According to optB88-vdW//r2SCAN+rVV10, the reaction [C2H5S]* + Hf(NMe2)4 → NMe2* + [C2H5S]Hf(NMe2)3 (Hf(NMe2)4 = tetrakis(dimethylamido)hafnium) at a full inhibitor layer of ethanethiol (bound by EtSH + OH* → C2H5S* + H2O; 3.3 per nm²), less one molecule per cell, on amorphous HfO2 with 6.7 OH per nm² (1.19 nm² cell) (remark: not checked against measurements; an unconfirmed saddle; one patch of a glass that a learned potential made) has a saddle-point energy relative to the isolated reactants of -0.82 eV and a transition-state energy relative to the adsorbed state of 0.67 eV.
At the HSE06-D3(BJ)//r2SCAN+rVV10 level, the reaction O-H* + Ru(tmm)(CO)3 → O-Ru(CO)3(tmm·H)* (Ru(tmm)(CO)3 = tricarbonyl(trimethylenemethane)ruthenium) at a full inhibitor layer of bis(dimethylamino)dimethylsilane (bound by SiMe2(NMe2)2 + H* → SiC4H12N* + C2H7N; 3.1 per nm²) on a-Ta2O5 (4.7 OH/nm²) (surface cell area 1.27 nm²) (remark: not checked against measurements; from a constrained structure, not a true saddle; one patch of a glass that a learned potential made; the slab has a lower form; the true top may be higher) shows a saddle-point energy relative to the isolated reactants of 2.32 eV, a transition-state energy relative to the adsorbed state of 2.77 eV and a transition-state destabilization by the inhibitor (positive if raised), inhibited minus uninhibited surface at their respective best sites of 2.19 eV.
According to r2SCAN+rVV10, the reaction [C2H3O2]* + HfCl4 → Cl* + [C2H3O2]HfCl3* at a full inhibitor layer of acetic acid (bound by AcOH → C2H3O2* + ½ H2; 7.4 per nm²) on W (110), bare (surface cell area 1.48 nm²) (remark: not checked against measurements; an unconfirmed saddle) has a saddle-point energy relative to the isolated reactants of 1.82 eV and a transition-state energy relative to the adsorbed state of 2.85 eV.
According to r2SCAN+rVV10, the reaction Hf(NMe2)4 → C8H23HfN4* + H* (by C-H scission; Hf(NMe2)4 = tetrakis(dimethylamido)hafnium) at a full inhibitor layer of ethanol (bound by EtOH → C2H5O* + ½ H2; 4.2 per nm²) on bare Pt(111) (1.67 nm² cell) (remark: not checked against measurements; from a constrained structure, not a true saddle; the reference layer relaxed to a lower form) has a saddle-point energy relative to the isolated reactants of -0.92 eV and a transition-state destabilization by the inhibitor (positive if raised), inhibited minus uninhibited surface at their respective best sites of 2.60 eV.
At the r2SCAN+rVV10 level, the reaction O-[C5H13O2Si]* + MoF6 → O-MoF5* + [C5H13O2Si]F at a full inhibitor layer of trimethoxy(propyl)silane (bound by Si(nPr)(OMe)3 + H* → SiC5H13O2* + CH4O; 2.8 per nm²) on a-SiO2 (4.1 OH/nm²) (surface cell area 1.45 nm²) (remark: not checked against measurements; an unconfirmed saddle; one patch of a glass that a learned potential made; the slab has a lower form) shows a saddle-point energy relative to the isolated reactants of 0.95 eV and a transition-state energy relative to the adsorbed state of 1.27 eV.
According to rev-vdW-DF2//r2SCAN+rVV10, the reaction MoO2Cl2 → MoO2Cl* + Cl* at a full inhibitor layer of 1,2,4-triazole (bound by triazole → C2H2N3* + ½ H2; 5.6 per nm²), less one molecule per cell, on clean TiN(100) surface (surface cell area 1.78 nm²) (remark: not checked against measurements; its electronic state is in doubt) has a saddle-point energy relative to the isolated reactants of -0.96 eV, a transition-state energy relative to the adsorbed state of 0.38 eV, a transition-state destabilization by the inhibitor (positive if raised), inhibited minus uninhibited surface at their respective best sites of 2.29 eV and a ΔE_rxn (separated reactants → adsorbed products) of -1.61 eV.
According to rev-vdW-DF2//r2SCAN+rVV10, the reaction MoO2Cl2 → MoOCl2* + O* on Si(100)-(2×1):H with one H per dimer atom (surface cell area 1.18 nm²) (remark: r2SCAN+rVV10 missed its lab check on barriers; a spin crossing wasn't calculated; a structure isn't fully relaxed; the path was followed in a higher electronic state) has a saddle-point energy relative to the isolated reactants of 0.71 eV.
According to r2SCAN on r2SCAN+rVV10 geometries, the reaction Si-C + HF → Si-F + H-C of one molecule with one Si-C bond in hybrid organosilica glass (SiCOH) with CH2 substituted for one in four bridging oxygens (simulation cell Si32C16O48H32) (attack on Si bonded to 2 O and 2 C, cleaving one typical 1.85 Å bond to C that carries 2 H and 2 Si, at 105°, 109° and 118° to that bond) (remark: barely checked against measurements; the glass is a bond-switching model; probably about 0.2 eV too low, to judge by coupled cluster on molecules) has a transition-state energy relative to the gas-phase molecule and pristine glass of 1.64 eV and an energy barrier relative to the most stable pre-reaction complex at the bond of 2.05 eV.
At the rev-vdW-DF2 on r2SCAN+rVV10 geometries level, the reaction Si-CH3 + HF → Si-F + CH4 of one molecule with one Si-CH3 bond in OSG (SiCOH) with one methyl group per Si atom (modeled as Si22C22O33H66) (attack on Si bonded to 3 O and 1 C, cleaving one typical 1.84 Å bond to C that carries 3 H and 1 Si, at 110°, 111° and 113° to that bond) (remark: barely checked against measurements; the glass is a bond-switching model; probably about 0.2 eV too low, to judge by coupled cluster on molecules) shows a transition-state energy relative to the gas-phase molecule and pristine glass of 1.49 eV and an energy barrier relative to the most stable pre-reaction complex at the bond of 1.98 eV.
According to ωB97M-V//r2SCAN+rVV10, the reaction Ru(tmm)(CO)3 → Ru(tmm)(CO)2* + CO (Ru(tmm)(CO)3 = tricarbonyl(trimethylenemethane)ruthenium) at a full inhibitor layer of pivalic acid (bound by tBuCOOH + NH2* → C5H9O2* + NH3; 3.4 per nm²), less one molecule per cell, on a-Si3N4 surface bearing 4.3 NH2 groups and 4.3 NH groups per nm² (surface cell area 1.16 nm²) (remark: not checked against measurements; an unconfirmed saddle; its edge-sharing tetrahedra may be unusually reactive; one patch of a glass that a learned potential made; the slab has a lower form) has a saddle-point energy relative to the isolated reactants of 1.83 eV, a transition-state energy relative to the adsorbed state of 2.65 eV and a transition-state destabilization by the inhibitor (positive if raised), inhibited minus uninhibited surface at their respective best sites of 0.98 eV.
According to rev-vdW-DF2//r2SCAN+rVV10, the reaction O-[C3H9Si]* + MoOF4 → O-MoOF3* + [C3H9Si]F at a full inhibitor layer of (dimethylamino)trimethylsilane (bound by SiMe3(NMe2) + H* → SiC3H9* + C2H7N; 2.7 per nm²) on a-Al2O3 (7.2 OH/nm²) (surface cell area 1.11 nm²) (remark: not checked against measurements; an unconfirmed saddle; one patch of a glass that a learned potential made; the slab has a lower form) has a saddle-point energy relative to the isolated reactants of 0.44 eV and a transition-state energy relative to the adsorbed state of 0.88 eV.
According to rev-vdW-DF2//r2SCAN+rVV10, the reaction Mo(PhEt)2 → C16H19Mo* + H* (by C-H scission; Mo(PhEt)2 = bis(ethylbenzene)molybdenum) at a full inhibitor layer of butylphosphonic acid (bound by BuPO3H2 → PC4H10O3* + ½ H2; 5.9 per nm²), less one molecule per cell, on Mo (110), bare (surface cell area 1.54 nm²) (remark: not checked against measurements; a structure isn't fully relaxed; from a constrained structure, not a true saddle; the reference layer relaxed to a lower form) has a saddle-point energy relative to the isolated reactants of 4.79 eV, a transition-state energy relative to the adsorbed state of 5.25 eV and a transition-state destabilization by the inhibitor (positive if raised), inhibited minus uninhibited surface at their respective best sites of 7.87 eV.